A Ga atom (neighbours O at 1.83, 1.86 and 1.88 Å; H at 1.56 Å; nearest metal Ga at 3.19 Å; 1.56 Å from the defect) at an O vacancy holding one H (charge +1; as H on metal; the missing O was bonded to 3 Ga; nearest metals Ga at 1.7 Å, Ga at 2.3 Å, Ga at 2.5 Å, Ga at 2.9 Å and Ga at 3.3 Å) in amorphous Ga-Zn oxide (Ga:Zn = 5:1) was studied in LAK on r²SCAN geometries (remark: such values missed their lab check; a learned potential made the glass), where its quadrupole coupling C_Q of ⁷¹Ga equals -17.7 MHz and its field-gradient asymmetry η equals 0.35.

A Ga atom (bonded to 4 O; to 5 O without the defect; 1.86 Å from the defect) at an O vacancy with one H 4.3 Å away (charge +1; as H on metal; the missing O was bonded to 1 In and 2 Ga; the metals nearest to the vacant site are Ga at 1.9 Å, In at 2.0 Å, Ga at 2.3 Å, In at 2.9 Å and Ga at 3.5 Å) in amorphous indium gallium oxide with an atomic In:Ga ratio of 1:2 was studied in LAK on r²SCAN geometries (remark: such values missed their lab check; a learned potential made the glass), where its quadrupole coupling C_Q of ⁷¹Ga equals 33.8 MHz.

A Ga atom (bonded to 4 O; 2.97 Å from the defect) at interstitial H (charge -1; as H on metal; nearest metals In at 1.7 Å, Ga at 2.3 Å, Ga at 2.7 Å, Ga at 2.9 Å and Ga at 3.0 Å) in amorphous indium gallium oxide with an atomic In:Ga ratio of 1:5 was studied in HSE06 on r²SCAN geometries (remark: such values missed their lab check; a learned potential made the glass; usually not the lowest form at this charge; includes a lasting rearrangement of the glass), where its quadrupole coupling C_Q of ⁷¹Ga equals -24.3 MHz.

Within HSE06 on r²SCAN geometries, a Ga atom (bonded to 4 O; 2.35 Å from the defect) at an O vacancy holding two H (charge +2; as one H on metal and a hydroxyl; the missing O was bonded to 2 Ga and 1 Zn; nearest metals Ga at 1.7 Å, Zn at 2.0 Å, Ga at 2.5 Å, Zn at 2.9 Å and Ga at 3.1 Å) in amorphous gallium zinc oxide with an atomic Ga:Zn ratio of 2:1 (remark: such values missed their lab check; a learned potential made the glass; includes a lasting rearrangement of the glass) is found to have a quadrupole coupling C_Q of ⁷¹Ga of 15.4 MHz.